| compound | symmetry | system | lab value | method | result |
|---|---|---|---|---|---|
| ZrVC₂ | R3̄m, No. 166 | - | - | DFT-r2SCAN | ρph(300 K) in the ab plane 72.72 uOhm cm; ρc (phonon-limited, 300 K) 43.93 uOhm cm; total EPC strength λ 1.069; electron MFP at room temperature 2.113 nm |
| ordered AlSb₀.₂₅As₀.₇₅ | I4̄2m, No. 121 | - | - | DFT-PBEsol | bulk modulus K 67 GPa |
| fcc Ca | Fm-3m | at 6 GPa | - | DFT (LDA) | average Fermi velocity 2.482 10⁵ m/s |
| rock-salt CaSe | Fm-3m | at 4 GPa | - | DFT (LDA) | volume per atom 23.0 Å³ per atom |
| HfSiC₂ | R3m, No. 160 | - | - | MACE-MPA-0 (machine-learned potential) | c11 175.8 GPa; c12 139.4 GPa; c13 104.5 GPa; c33 287.9 GPa; c44 -9.82 GPa |
| hexagonal close-packed Zn | - | - | - | DFT-PBE | DOS near EF (about ±0.2 eV) 0.204 states/eV per atom; average Fermi velocity 13.47 10⁵ m/s |
| Na | Im-3m | - | resistivity 4.76 μΩ cm (printed as conductivity) | DFT-PBEsol | bulk resistivity at room temperature 3.6 uOhm cm |
| hexagonal WC | P6̄m2, No. 187 | +1.5% biaxial strain in the (10-10) plane | - | DFT-PBEsol | DOS near EF (about ±0.2 eV) 0.138 states/eV per atom; direction-averaged Drude plasma frequency 3.139 eV; direction-averaged ρλ 27.89 10⁻¹⁶ Ω m²; E_strained − E_unstrained 12.56 meV/atom; mean biaxial stress (tension positive) 13.01 GPa |